Simulation summary

Crystal; Symmetry; Functional; L*; CIE a*; b* coordinate in CIELAB colour space; C* (CIELAB color)
ordered Ba0.2Ca0.8Ag; P4/mmm; r²SCAN; 79; -2; 5; 5
Al9Au2Sr3; Immm; r²SCAN; 81; 1; 0.00; 1